r²SCAN predicts that AuRuMn$_2$Sb$_2$ (space group P$\bar{4}$m2) has a magnetic moment of 1.29 μB per atom. r2SCAN+D3(BJ) gives C$_{14}$H$_{20}$CuF$_{12}$N$_2$O$_2$ (space group P2/c) (remark: without LO-TO splitting) a highest-frequency Γ mode without LO–TO splitting of 3465 cm-1. HSE gives Ge3Si2 (space group Imma) a computed minimum vertical band gap of 1.063 eV. r2SCAN+D3(BJ) predicts that C5H5NO3 (space group Pnma) (at 1 GPa) has a maximum first-shell bond length around carbon of 1.469 Å and a (V − V$_0$)/V$_0$ of -5.644 %. HSE predicts that TiTa$_2$Si$_3$C$_6$ (space group P3m1) (+3% biaxial strain parallel to (11$\bar{2}$0)) has a computed band gap of 0.00 eV. HSE gives Ga$_2$S$_3$ (space group Cm) a computed band gap of 2.63 eV. In the lab, Ga2S3 (Cc) shows a band gap of 3.2 eV. GW (G0W0 from r2SCAN) gives Zn$_5$MgS$_4$Te$_2$ (space group R3) a computed band gap of 2.75 eV. rev-vdW-DF2 predicts that Sn$_3$SiS$_4$Se$_4$ (space group P2/m) (-0.75% biaxial strain parallel to (100)) has a hole conductivity effective mass (directional harmonic mean) of 0.484 m_e, a strain energy of 1.245 meV atom⁻¹ and an average in-plane stress (tensile positive) of -1.088 GPa. MS1 gives HfK$_2$HF$_5$ (space group Amm2) (under 4 GPa) a median energy of optical transitions of 12.33 eV. r²SCAN gives Cr$_4$Ta$_3$ (space group I4/mmm) a wavenumber of the lowest-lying optical phonon at the Brillouin zone centre (negative if imaginary) of 57.95 cm-1. r2SCAN+rVV10 predicts that ordered Mg$_{0.5}$Cd$_{0.5}$Cl (space group P6$_3$/mmc) (remark: without LO-TO splitting) has a highest-frequency Γ mode without LO–TO splitting of 392 cm-1. HSE06+BSE gives C$_2$H$_4$N$_2$O$_2$ (space group P2$_1$/c) an E$_b$^exc of the direct-exciton ground state of 1.797 eV, a lowest optically allowed excitonic transition energy of 4.136 eV and a n at 589 nm including e–h interaction of 1.800. TASK predicts that InCd$_2$SbO$_6$ (space group R3) has a hole conductivity effective mass (directional harmonic mean) of 2.323 m_e. GGA-PBEsol gives YSbO$_4$ (space group I4$_1$/amd) a wavenumber of the lowest-lying optical phonon at the Brillouin zone centre (negative if imaginary) of 47.25 cm-1, a mean high-frequency relative permittivity of 4.088, a directionally averaged long-wavelength refractive index of 2.022 and a signed birefringence (n$_ε$ − n$_ω$) of 0.184. HSE gives Nb$_2$Ta$_6$Hf (space group P$\bar{3}$m1) a computed band gap of 0.00 eV. MACE-MPA-0 (machine-learned potential) predicts that CoRh$_4$Mo$_3$ (space group Cmm2) has a bulk modulus B$_0$ of 232 GPa. TASK predicts that CoNiAl2 (space group I4/mmm) has a reflectance at 589 nm of 45.06 %, an optical constant n at 589 nm of 2.059, an optical constant k at λ = 589 nm of 2.374, an optical constant n at 193 nm of 2.080 and an optical constant k at λ = 193 nm of 1.820. N12-SX predicts that V2Pt2Se7Te (space group P3m1) (spins alternating (10-10) planes) has a computed band gap of 0.00 eV. r²SCAN predicts that Fe4As3PSe4 (space group P1) (P1 order with 40% unlike pairs) has a computed band gap of 0.44 eV. r²SCAN predicts that PNbO$_4$ (space group C2/c) (remark: doubtful: two programs disagree under PBEsol) has a mean bond length between the P site and its 8 nearest neighbours of 2.842 Å. HSE06+D3 gives Re$_2$Nb$_2$S$_7$Te (space group Pm) (under uniaxial strain of +1.5% in the [010] direction) a maximum first-shell bond length around rhenium of 2.657 Å and an average transverse strain of -0.324 %. r2SCAN+D3(BJ) predicts that CuOBr (space group Pna2$_1$) has a ρ of 4.484 g/cm^3, a mean nearest-neighbour distance of 2.008 Å, a cell length a of 11.06 Å, a length of lattice vector b of 6.704 Å, a unit-cell parameter c of 12.74 Å and a mean first-shell distance ⟨R⟩ for the Br site of 2.364 Å. vdW-DF-C09 gives TiLi$_2$Cl$_6$ (space group P$\bar{3}$1m) (lattice parameters set to Li$_2$TiBr$_6$ values) a computed band gap of 2.11 eV. HSE gives FeCo3Au3 (space group Cm) (-1.5% uniaxial strain along [100]) a computed band gap of 0.00 eV.